Computed values

## Hf2O6Ti (001) surface [P4_2/mnm], thickness t = 4.7 Å
HISS results
calculated bandgap: 4.0 eV